DFT results

rhombohedral CdSiBr₆ (R-3); WC; ΔHf: -0.8 eV per atom
orthorhombic C₂N₂Te₃ (Pnma); r2SCAN (remark: doubtful); hole effective mass (harmonic mean over directions): 0.829 m_0